{"compound": "KNOF2", "space_group": "Pnma", "system": "(001) surface, ending in O over N, 2 F, K and O, from the bulk band edges", "method": "HSE06 hybrid DFT", "ionization potential (IP) [eV]": 7.70}
{"compound": "trigonal Cu2GaAlO4", "space_group": "P-3m1, #164", "system": "substitutional F impurity at the O site (F_O), Wyckoff position 2d (1/3, 2/3, 0.09), most favorable growth conditions for the defect", "method": "r²SCAN with HSE06 band edges", "ΔHf (EF = E_VBM + Eg/2) [eV]": 1.99}
{"compound": "Zr6ON", "space_group": "R32", "system": "(10-10) surface, ending in Zr6ON over Zr6ON", "method": "r2SCAN meta-GGA", "Δz of surface O (positive away from the slab center) [Å]": -0.14, "Δz of surface N (positive away from the slab center) [Å]": -0.21}
{"compound": "trigonal YAlTeO6", "space_group": "P-31c, #163", "system": "O monovacancy (V_O)", "method": "r²SCAN with HSE06 band edges", "remark": "further charges may be stable", "E_ZPL (electron capture, initial charge +1) [eV]": 3.21, "reorganisation energy λ for electron capture by a centre of charge +1 [eV]": 1.34, "average phonon energy ⟨ħω⟩ for electron trapping at a defect of charge +1 [meV]": 65, "lower bound to the Huang-Rhys S factor for electron capture at a centre in charge state +1": 20.7, "classical ΔEb for nonradiative electron capture at charge +1 [eV]": 0.65, "peak emission energy Eem for electron capture at charge +1 (if radiative) [eV]": 1.87}